DFT results

Q: What does r²SCAN give for ZrCuGa (#194)?
A: The d$_{NN}$(Cu–Ga) is 2.42 Å and the d$_{NN}$(Zr–Cu) is 2.91 Å.

Task: estimate the r2SCAN shifted to the HSE06 gap result for Ag$_{2}$UO$_{2}$F$_{4}$ (#12).
Answer: refractive index at 589 nm for light polarized at 36° to a 1.79, index of refraction for b-polarized light (589 nm) 1.88 and n at 589 nm along the indicatrix axis 45° from the crystallographic c axis 2.04